Crystal	Case	Method	Remark	Result
c-boron nitride	sodium-for-boron substitution (NaB), 1E20 defects/cc, defect charge -2, free-carrier scattering off	PBEsol (partly with r2SCAN force constants) + T-matrix and Boltzmann transport	the same calculation in r2SCAN missed its lab check on dopants that give free carriers; the defect's scattering is probably a little low	average phonon-defect scattering rate at 3 THz due to force-constant changes only 0.43 ns⁻¹; average phonon-defect scattering rate at 4 THz due to force-constant changes only 1.5 ns⁻¹; average phonon-defect scattering rate at 6 THz due to force-constant changes only 13 ns⁻¹; average phonon-defect scattering rate at 8 THz due to force-constant changes only 150 ns⁻¹; average phonon-defect scattering rate at 12 THz due to force-constant changes only 170 ns⁻¹; average phonon-defect scattering rate at 16 THz due to force-constant changes only 130 ns⁻¹
4H-silicon carbide	yttrium-for-silicon substitution (YSi), 4H phase, silicon k position, q = -1, 1×10²⁶ defects/m³, no scattering by free electrons or holes	PBEsol (partly with r2SCAN force constants) + T-matrix and Boltzmann transport	the same calculation in r2SCAN missed its lab check on dopants that give free carriers; the defect's scattering is probably a little low; from a small supercell, whose images affect the defect strongly	average phonon-defect scattering rate at 2 THz due to force-constant changes only 0.60 ns⁻¹; average phonon-defect scattering rate at 3 THz due to force-constant changes only 4.1 ns⁻¹; average phonon-defect scattering rate at 4 THz due to force-constant changes only 25 ns⁻¹; average phonon-defect scattering rate at 6 THz due to force-constant changes only 290 ns⁻¹; average phonon-defect scattering rate at 8 THz due to force-constant changes only 110 ns⁻¹; average phonon-defect scattering rate at 12 THz due to force-constant changes only 46 ns⁻¹
alpha-alumina	nickel-for-aluminum substitution (NiAl), charge state -1, 2 unpaired electrons, free-carrier scattering neglected, defect concentration 1 × 10²⁰ cm⁻³	HSE06 (partly with r2SCAN force constants) + T-matrix and Boltzmann transport	the same calculation in r2SCAN missed its lab check on dopants that give free carriers; the defect's scattering is probably a little low; leaves out scattering by the defect's spin or reorientation	average phonon-defect scattering rate at 2 THz due to force-constant changes only 0.064 ns⁻¹; average phonon-defect scattering rate at 3 THz due to force-constant changes only 0.33 ns⁻¹; average phonon-defect scattering rate at 4 THz due to force-constant changes only 1.2 ns⁻¹; average phonon-defect scattering rate at 6 THz due to force-constant changes only 8.6 ns⁻¹; average phonon-defect scattering rate at 8 THz due to force-constant changes only 25 ns⁻¹; average phonon-defect scattering rate at 12 THz due to force-constant changes only 71 ns⁻¹
zinc-blende boron phosphide	zirconium-for-boron substitution (ZrB), charge state +1, off-center Zr, free-carrier scattering neglected, defect concentration 1×10²⁰ cm⁻³	HSE06 (partly with r2SCAN force constants) + T-matrix and Boltzmann transport	the same calculation in r2SCAN missed its lab check on dopants that give free carriers; from a small supercell, whose images affect the defect strongly	average phonon-defect scattering rate at 1.5 THz due to force-constant changes only 0.14 ns⁻¹; average phonon-defect scattering rate at 2 THz due to force-constant changes only 0.46 ns⁻¹; average phonon-defect scattering rate at 3 THz due to force-constant changes only 2.6 ns⁻¹; average phonon-defect scattering rate at 4 THz due to force-constant changes only 9.7 ns⁻¹; average phonon-defect scattering rate at 6 THz due to force-constant changes only 190 ns⁻¹; average phonon-defect scattering rate at 8 THz due to force-constant changes only 160 ns⁻¹